With r²SCAN+D4, we obtain for ordered Bi2Te1.5S1.5 (R3m) an incompressibility of 30 GPa.
Calculations on CdAg2GeS4 (Pna21) with DFT-r2SCAN yield a r2SCAN electronic dielectric constant of 6.26.
With r²SCANh, we obtain for Ti8Ca8Te7SeO48 (P312) a calculated electronic band gap Eg with SOC included of 3.89 eV, a mass density of 4.46 g/cm^3 and an E_compound − E_competing phases of 17 meV per atom.
Calculations on the (1 0 0) surface of AlCa3Sb3 (Pnma) with the study of adsorption in HSE06 (starting from r²SCAN's structures) yield an energy of adsorption of CO from the Heyd–Scuseria–Ernzerhof (HSE06) functional of -0.36 eV.
Calculations on interstitial H (H_{i}) in SnZn2SiP4 (I-4) with the study of a defect (r²SCAN, against HSE06's band edges) yield a defect formation enthalpy at mid-gap EF under the growth conditions most favourable to the defect of 1.66 eV.
With DD-r²SCANH with spin-orbit coupling, we obtain for ZrBa4N4 (P-1) a DD-r2SCANH minimum direct gap minus fundamental gap of 0.00 eV.
With DFT-HSE06, we obtain for Nb2FeMg2O8 (C2/c) a calculated minimum direct energy gap of 2.53 eV.
With DFT-r2SCAN, we obtain for Sc5GeSe5 (C2/m) an incompressibility of 73 GPa.